* low-density amorphous structure of InGaZnO4 at 5.24 grams per cubic centimetre, O atom (bonded to 1 In, 1 Ga and 1 Zn at 1.79 to 2.11 Å), defect-free, quenched sample 7: r2SCAN with semicore states (remark: such values missed their lab check; a learned potential made the glass) oxygen-17 quadrupolar coupling C_Q 5.61 MHz